Computed values

* L12 Fe3Ge: PBEsol ΔEf -0.1 eV per atom
* In4AlGaAs4Sb2 (C2, #5): PBE+D3(BJ) (remark: doubtful: it includes the strain energy of another functional's geometry) ΔEf -0.2 eV per atom
* 4H-SnS2 (P63mc): r2SCAN+rVV10 (remark: doubtful: it includes the strain energy of another functional's geometry) ΔEf -0.6 eV per atom; vs lab value: SnS2 (berndtite, P-3m1): formation enthalpy = -36.7 kcal/mol, or -0.53 eV/atom
* HfTiZr2O8 (P-1, #2): PBE (remark: doubtful: it includes the strain energy of another functional's geometry) ΔEf -3.3 eV per atom
* VW3Ge2Si6 (C2/m, #12): PET-OMAD-S (machine-learned potential) ΔEf -0.4 eV per atom
* In9Ga3Se6Te5S (P31m, #157): PET-OMat-S (machine-learned potential) (remark: doubtful: it includes the strain energy of another functional's geometry) ΔEf -0.4 eV per atom
* Ba2Cl3F (Pmc2_1, #26): RPBE+D3 (remark: doubtful: it includes the strain energy of another functional's geometry) ΔEf -2.9 eV per atom
* LuYNi2In (Amm2, #38): MACE-MPA-0 (machine-learned potential) ΔEf -0.5 eV per atom
* Y2Sc2InN5 (I4/mmm, #139): PET-MAD-S 1.6 (machine-learned potential) ΔEf -1.6 eV per atom
* In3PAs2 (C2, #5): PBEsol (remark: doubtful: it includes the strain energy of another functional's geometry) ΔEf -0.2 eV per atom
* Ga10P8SbAs (Pm, #6): MACE-MPA-0 (machine-learned potential) ΔEf -0.4 eV per atom
* HfVO4 (Pc): WC ΔEf -3.1 eV per atom